r²SCAN shifted to the HSE06 gap run on Tl3PaF8 [Pm-3m] finished: absorption threshold for vertical transitions at α = 10 μm⁻¹ = 4.55 eV, 589 nm absorption coefficient due to k-conserving transitions = 0.00 per μm, photovoltaic efficiency limit of a 0.5 μm film from direct optical transitions = 0.0 %
HSE06 run on tetragonal Rb2KHg2Cl7 [I4/mmm] finished: calculated minimum direct energy gap = 2.99 eV, calculated band gap including spin-orbit coupling = 1.57 eV, calculated SOC-corrected minimum direct gap = 2.94 eV
r²SCAN shifted to the HSE06 gap run on orthorhombic AgSnAsS4 [Imma] finished: refractive index along the a axis at 589 nm = 3.69, n (E ∥ b, λ = 589 nm) = 3.72, refractive index for 589 nm light polarised parallel to the c-axis = 3.73
r²SCAN run on Sr2MgReO6 [I4/m] finished: ε″ (interband, 0.5 eV) = 2.2, ε″ (interband, 0.75 eV) = 0.35, ε″ (interband, 1 eV) = 0.05, ε″ (interband, 1.25 eV) = 0.00, ε″ (interband, 1.5 eV) = 0.00, ε″ (interband, 2 eV) = 0.00
r²SCAN run on tetragonal Nb4GaSi [P4/mcc] finished: distance between nearest gallium atoms = 2.57 Å, distance between nearest silicon atoms = 2.57 Å, nearest-neighbour Nb–Si distance = 2.63 Å
r²SCAN+rVV10 run on triclinic ReTe2Cl12 [P-1] finished: Weiss temperature θW = -51 K
r²SCAN+rVV10 run on triclinic C30H14CuF8O4 [P-1] finished: magnetic polarization J = 0.020 T
r²SCAN+rVV10 run on tetragonal La5SnSb4 [I4/m] finished: optical dielectric constant (real part, 633 nm) = 5.9, ε″(633 nm) = 8.5
r²SCAN+rVV10 run on monoclinic RbK2InBr4 [P2/m] finished: E_f = -1.6 eV/atom
r²SCAN+U run on rhombohedral BaFeF6 [R-3m] finished: ρ_calc = 4.57 g/cm^3
r²SCAN run on monoclinic Nb2Co3B2 [C2/m] (remark: metallic, and in good metals electrons carry most of the heat) finished: B/G ratio = 1.61, vl = 7.34 km/s, transverse sound velocity = 4.28 km/s, vm = 4.75 km/s, Debye temperature = 638 K, minimum lattice thermal conductivity = 1.8 W/m·K
r²SCAN run on monoclinic Ag3SbI2F6 [C2/m] finished: mean atomic volume = 21 A^3/atom
r²SCAN run on YSc5Ga3 [P63/mcm] finished: density of states at the Fermi level = 0.85 per eV per atom
r²SCAN+rVV10 run on rhombohedral InHf4Te8 [R-3m] finished: mean net atomic charge of In from Bader analysis = 0.66 e, mean net atomic charge of Hf from Bader analysis = 1.77 e, mean net atomic charge of Te from Bader analysis = -0.97 e
r²SCAN run on AgTaO3 [P4/mbm] finished: electron effective mass m* = 0.46 m_e
r²SCAN+U+rVV10 run on cubic Rb2PbNiCl6 [Fm-3m] finished: mean atomic volume = 28 A^3/atom